Computed values

Formula	Space group	System	Theory	ΔE vs. the undeformed cell [meV atom⁻¹]	σ (uniaxial, tension positive) [GPa]
In4Al2N4AsP	Cm	+3% uniaxial strain along [010], other dimensions held	DFT-r2SCAN	8.472	5.338